First-principles data

Ruddlesden-Popper Ba₂ZrO₄ by AMSET without the carriers' screening of phonons (r2SCAN's bands fitted to HSE06's, with spin-orbit coupling) -> ratio of POP to total scattering rate for electrons in the pristine crystal at T = 900 K 97 %, n-type power factor anisotropy at 900 K (AMSET, best-axis peak over worst-axis value at the same doping) 7.3, maximum n-type power factor along the best axis at 900 K (AMSET) 5.0 μW/(cm K²), n-type electrical conductivity from AMSET at a carrier density of 10¹⁹ cm⁻³ and T = 900 K 6 S/cm, AMSET carrier mobility at an n-type doping level of 10¹⁹ cm⁻³ and T = 900 K 4 cm² V⁻¹ s⁻¹